Computed values

bare Rh(111), reaction SiMe3(NMe2) → SiMe3* + NMe2* (SiMe3(NMe2) = (dimethylamino)trimethylsilane), 0.99 nm² cell by rev-vdW-DF2//r²SCAN+rVV10 (remark: r2SCAN+rVV10 missed its lab check on barriers; from a constrained structure, not a true saddle; its electronic state is in doubt; r2SCAN+rVV10's magnetism here may be an artefact) => activation barrier (from the adsorbed state) 0.27 eV, transition-state energy (relative to the separated reactants) -0.90 eV
bare TiN(100), reaction AlHMe2 → C2H6Al* + H* (by C-H scission, on the surface's metal atoms; AlHMe2 = hydridodimethylaluminium) at a full inhibitor layer of butanethiol (bound by BuSH → C4H9S* + ½ H2; 5.6 per nm²), 1.78 nm² cell by optB88-vdW//r²SCAN+rVV10 (remark: not checked against measurements; an unconfirmed saddle; its electronic state is in doubt; other bonds change too; the inhibitors move aside, over an unknown barrier; the reference layer relaxed to a lower form) => activation barrier (from the adsorbed state) 2.19 eV